Calculated properties

θ-Al₂O₃ (space group C2/m), hafnium-hydrogen pair (Hf_Al–Hᵢ), charge +1, spin 1/2, on the Al site with 6 O at a mean 1.93 Å, about Cs symmetry, nucleus: O with 1 H at 1.09 Å and 3 Al at 1.83 to 2.01 Å, 1.09 Å from the atom with the most spin; DD-PBE0 on HSE06 geometries (remark: this charge is never the stable one); Fermi contact hyperfine coupling a_iso of ¹⁷O: -168 MHz; ¹⁷O anisotropic HFCC A_aniso (A∥ = A_iso + 2A_aniso): -21.3 MHz; ¹⁷O quadrupolar coupling constant CQ: -3.71 MHz; spin-up minus spin-down electron count in the atom's Voronoi cell: 0.130 electrons
clean RuAl(110) surface, ordered monolayer of the carboxylic acid C7H6O2 (R-COOH → RCOO* + ½ H2, R = phenyl), molecular coverage 3.99 nm⁻², 2 per periodic cell; BEEF-vdW on rev-vdW-DF2 geometries (remark: not checked against measurements; r2SCAN+rVV10's magnetism here may be an artefact); per-molecule reaction energy ΔEr (from the uncoated surface and gaseous reactant, ΔEr < 0 favorable): -1.37 eV; work function of the bare surface: 4.91 eV
anatase (TiO₂), fluorine-nitrogen pair (F_O–N_O), charge +1, spin 1/2, about Cs symmetry, nucleus: O with 3 Ti at 1.91 to 2.00 Å, 2.75 Å from the atom with the most spin, mean of 2 alike; DFT-HSE06 (remark: this charge is never the stable one); ¹⁷O A-tensor eigenvalue of smallest magnitude: -5.30 MHz; principal component of A(¹⁷O) with the second-largest magnitude: -5.38 MHz; principal component of A(¹⁷O) with the largest absolute value: -22.9 MHz; core correction A1c to the ¹⁷O Fermi-contact hyperfine coupling: 4.86 MHz
amorphous In-Ga-Zn oxide (In:Ga:Zn = 2:3:1), O atom (neighbours Ga at 1.81 Å (which has 4 O), Ga at 1.85 Å (3 O), In at 2.24 Å (6 O); 3.26 Å from the defect) at an O vacancy (charge 0; the missing O was bonded to 1 In and 2 Ga; nearest metals Ga at 1.7 Å, Ga at 1.8 Å, In at 2.6 Å, In at 3.2 Å and Zn at 3.5 Å); DFT-r2SCAN (remark: such values missed their lab check; a learned potential made the glass); electric quadrupole coupling constant C_Q of the O-17 nucleus: 5.65 MHz; EFG asymmetry parameter η: 0.44
Zr on Si's site near the interface of orthorhombic Hf0.5Zr0.5O2(100) on amorphous SiO2, 1.5 Å into the amorphous SiO2 from interface 1, at a site bonded to 4 O; DFT-HSE06 (remark: one site in one model; shallow levels aren't counted); stable charge state with the Fermi level at the VBM of orthorhombic Hf₀.₅Zr₀.₅O₂: 0.00 e; q_stable at EF = E_CBM of orthorhombic Hf₀.₅Zr₀.₅O₂: -1 e
polar orthorhombic Pca21 phase of ZrO₂ with sulfur on 1.56% of the anion sites, zero stress, Zr₃₂O₆₃S supercell, single domain, axis 1 ∥ long axis, axis 3 ∥ P (fluorite reference); DFT (LDA) (remark: not checked against measurements); elastic constant C11: 395 GPa; elastic constant C22: 378 GPa; elastic constant C33: 354 GPa; elastic constant C23: 131 GPa; elastic constant C13: 124 GPa; elastic constant C12: 168 GPa
GaN, platinum interstitial (Ptᵢ), charge +1, spin 1/2, about C1 symmetry, nucleus: Ga with 4 N at 1.89 to 2.10 Å and 1 Pt at 2.45 Å, 2.45 Å from the atom with the most spin; r2SCAN on HSE06 geometries (remark: the sign means little, as η is near 1); CQ(⁶⁹Ga): 34.2 MHz
pre-reaction complex of the gas-phase protolysis Ta(CH₃)₃(NH₂)Cl + NH₃ → Ta(CH₃)₃(NH₂)₂ + HCl, singlet spin state; ωB97X-D3(BJ); r(H–Cl) for the bond made in the reaction: 2.95 angstrom; Mayer bond order of the H–Cl bond formed in the reaction: 0.00
wurtzite AlN (space group P63mc), Si on Al's site next to a vacancy of Al, charge -2, C1 symmetry; DFT-r2SCAN; minimum Si-N bond distance at the defect site: 1.679 angstrom; total spin magnetic moment: 0 μB
adsorbate-free W(110), Ru atom (bonded to 8 C, and to W of the surface) of intact adsorbed RuCpEt(CO)2, coverage = 0.88/nm2; RPBE ΔSCF on r2SCAN+rVV10 geometries (remark: its lab check passed, but had no case like this; its calibration, in a metal, may not carry over; less sure for a transition metal in a compound); Ru 3d5/2 core-level binding energy (CLBE, Fermi-level reference, aligned to one measured peak): 280.56 eV
Si (space group Fd-3m), interstitial V at the 30° Shockley partial, Burgers vector 1/6⟨112⟩, line along ⟨110⟩, glide plane (111), core structure: glide set, with its core atoms paired along the line, one defect per 15.4 Å of line; dielectric-dependent r2SCAN hybrid on r2SCAN geometries (remark: the same calculation in r2SCAN missed its lab check); defect–dislocation binding energy for q = +1, positive for attraction: 0.18 eV
In-Ga-Zn oxide (amorphous, 5:1:6 metal atomic ratio), O atom (bonded to 2 In and 2 Zn; 3.11 Å from the defect) at an O vacancy holding one H (charge +1; as H on metal; the missing O was bonded to 1 In and 2 Zn; nearest metals Zn at 1.9 Å, Zn at 2.0 Å, In at 2.3 Å, Zn at 2.8 Å and Zn at 3.1 Å); HSE06 on r2SCAN geometries (remark: such values missed their lab check; a learned potential made the glass; includes a lasting rearrangement of the glass); electric quadrupole coupling constant C_Q of the O-17 nucleus: 2.14 MHz
reaction IrCl(CO)3* → IrCl(CO)2* + CO* on Si-terminated IrSi(011) (axes b < a < c) precovered with 7.6 Cl per nm², simulation cell of 1.57 nm² in the surface plane; RPBE//rev-vdW-DF2 (remark: the layer rearranges into a higher form than its reference, and a lower one may exist); TS energy vs. gas-phase reactant: 2.52 eV; transition-state destabilisation relative to the clean surface, both energies referenced to the gas (positive = less stable): 4.08 eV
GeS₂ (amorphous), reaction Ge-S + HBr → Ge-Br + H-S of one molecule with one Ge-S bond, one typical bond, r = 2.27 Å, θ(Ge–S–Ge) = 82°, nearest neighbors of attacked Ge: 4 S, of leaving S: 2 Ge; r2SCAN+rVV10 (remark: not checked against measurements; a learned potential made the glass); energy of the pre-reaction complex relative to the gas-phase molecule and the bare glass: -0.34 eV
reaction Si2H6* → 2 SiH3* on Si-terminated PtSi(011) (axes b < a < c) precovered with 15.8 Si per nm², simulation cell of 1.58 nm² in the surface plane; optB88-vdW//rev-vdW-DF2 (remark: not checked against measurements; the surface itself rearranges; the layer rearranges into a lower form than its reference; the search may have missed a lower arrangement of the layer); energy of reaction with all species adsorbed separately: -1.67 eV
underdense amorphous InGaZnO₄ of density 5.53 g/cm³, In atom (neighbours O at 2.09, 2.15, 2.18, 2.20, 2.25 and 2.26 Å; nearest metal Ga at 2.79 Å; 4.91 Å from the defect) at an O vacancy with one H 2.4 Å away (charge 0; as H on metal; the missing O was bonded to 2 In and 1 Zn; the metals nearest to the vacant site are In at 1.9 Å, In at 2.3 Å, Zn at 2.4 Å, In at 3.2 Å and Zn at 3.3 Å); LAK on r2SCAN geometries (remark: not checked against measurements; a learned potential made the glass; the isotropic part lacks core polarization; this form is never the stable one in HSE06); ¹¹⁵In isotropic hyperfine coupling constant: 64.3 MHz; ¹¹⁵In hyperfine coupling tensor principal component (smallest in magnitude): 63.1 MHz; ¹¹⁵In hyperfine coupling tensor principal component (intermediate in magnitude): 63.8 MHz; ¹¹⁵In HFCC (largest-magnitude principal component): 66.0 MHz
amorphous Si3N4 with 4.3 NH2 and 4.3 NH per nm², etch step (*N)3Si(NH2) + HF(g) + HF(g) → (*N)3SiF + HF(g) + NH3(g) (HF replacing NH2, with a second HF as the proton's relay), site with one Si atom initially bonded to four N atoms (1.73, 1.73, 1.79, 1.79 Å), 1.16 nm² surface cell; rev-vdW-DF2//r2SCAN+rVV10 (remark: r2SCAN+rVV10 missed its lab check on barriers; a higher saddle may lie on the way; its edge-sharing tetrahedra may be unusually reactive; one patch of a glass that a learned potential made; one site of one small amorphous model; the saddle covers only a later part of the step; the saddle covers only part of the step; the surface is metastable, as it has a lower form); reverse barrier from the adsorbed products: 0.85 eV
hafnon (HfSiO₄), phosphorus-vacancy pair (P_Si–V_Hf), charge -3, C2v symmetry, local vibrational mode: the highest of 2; DFT-r2SCAN (remark: its lab check passed, but had no case like this); harmonic vibrational wavenumber: 1209 cm-1
O interstitial defect near the HfO₂–GaN(0001) interface, 1.0 Å into the amorphous HfO2 from interface 1, the Ga face, (0001), of GaN against HfO2, bonded to 2 Ga + 1 N at charge +2, bonded to 1 Ga + 2 Hf at charge -2; DFT-HSE06 (remark: one site in one model; a metastable level; its depth differs with its charge; this method missed its lab check); trap energy ET − EV for the +2/+1 transition, with respect to the GaN valence band: 0.65 eV; energy from the +2/+1 defect transition level up to the GaN CBM: 2.56 eV; thermodynamic transition level ε(+2/+1) relative to the valence band maximum of amorphous HfO₂: 1.65 eV; CTL (+2/+1) depth below the a-HfO₂ CBM: 3.90 eV
single H atom inserted into amorphous Ru₈₀P₂₀, one supercell, lowest-energy site, Ru at 1.87, 1.89, 1.97, 2.04 and 2.05 Å; DFT-r2SCAN (remark: a learned potential made the glass); Bader atomic charge q(H): -0.19 e; rough estimate of the partial volume of hydrogen: 1.9 Å³; max. displacement u_max of the host atoms (reached by Ru): 0.08 angstrom
amorphous In-Ga-Zn oxide (In:Ga:Zn = 2:1:3), Ga atom (bonded to 4 O; 3.67 Å from the defect) at an O vacancy holding one H (charge +1; as H on metal; the missing O was bonded to 1 In, 1 Ga and 1 Zn; nearest metals Zn at 1.9 Å, In at 2.2 Å, In at 3.0 Å, Zn at 3.1 Å and Zn at 3.1 Å); HSE06 on r2SCAN geometries (remark: such values missed their lab check; a learned potential made the glass; includes a lasting rearrangement of the glass; the sign means little, as η is near 1); quadrupole interaction constant C_Q of the ⁷¹Ga nucleus: 23.0 MHz
wet-etch reaction in which liquid water breaks the Ge-Ge bond of germanium modeled as a Ge(GeH₃)(OH)₂-GeH₃ cluster, extra explicit H2O: 2, medium: pure water, mechanism: direct with no adduct; ωB97M-V/SMD//B3LYP-D4 (remark: this method missed its lab check; ωB97M-V's barriers for Ge and SiGe are far above those from measured etch rates); gas-phase electronic energy term in the Gibbs free energy barrier ΔG‡ at 25 °C: 107.8 kJ/mol; continuum solvation contribution to ΔG‡ at 25 °C: -12.6 kJ/mol; ZPE correction to the activation free energy at 25 °C: 3.4 kJ/mol; thermal enthalpy component of the free energy barrier at 25 °C: -5.9 kJ/mol; entropy term (-TΔS) of the free energy barrier at 25 °C: 54.9 kJ/mol
the aqueous equilibrium [WO(OH)3(H2O)2] + H3PO4 ⇌ [WO(H2PO4)(OH)2(H2O)2] + H2O, ligand, in any protonation state: phosphate; ωB97M-V/SMD//B3LYP-D4 with no outer waters (remark: not checked against measurements, and ωB97M-V/SMD's mean absolute error on binding constants is 9.3 log units); decimal logarithm of the equilibrium constant K at 25 °C: 6.9; ΔrG° at 25 °C: -39.3 kJ/mol
bare NiAl(110), ordered monolayer of the alkyne C14H26 (R-C≡CH → RCC* + ½ H2, R = dodecyl), 3.46 molecules per nm², 2 per cell; r2SCAN+rVV10 on rev-vdW-DF2 geometries (remark: not checked against measurements); per-molecule reaction energy ΔEr (from the uncoated surface and gaseous reactant, ΔEr < 0 favorable): -2.31 eV; work function of the bare surface: 4.87 eV